Simulation summary

HSE06-D3(BJ)//r2SCAN+rVV10 gives the reaction O-MoCl3(OH)* + H2O → O-MoCl2(OH)2* + HCl (co-reactant's ligand exchange; following O-H* + MoCl5 → O-MoCl4* + HCl and then O-MoCl4* + H2O → O-MoCl3(OH)* + HCl; the grafted Mo is bonded to one O of the surface) on alpha-cristobalite SiO2 (101) surface, single silanol coverage 4.9 /nm² (in-plane supercell area 1.63 nm²) (remark: not checked against measurements) an adsorption energy before reaction (negative if bound) of -0.98 eV, an E_rxn (separated products vs. separated reactants) of 0.28 eV, a reaction energy at the most stable site found, from separated reactants to separated products of 0.20 eV, a reaction energy from separated reactants to adsorbed products, before desorption of -0.27 eV and a ΔE_des of the gaseous product of 0.54 eV.
r2SCAN+rVV10 predicts that the reaction SiHCl(g) + H* → SiH2Cl* (insertion in a surface bond) at a surface Si atom on H/Si(110) (in-plane supercell area 1.25 nm²) (remark: not checked against measurements) has an adsorption energy before reaction (negative if bound) of -0.77 eV and a reaction energy from separated reactants to product of -2.46 eV.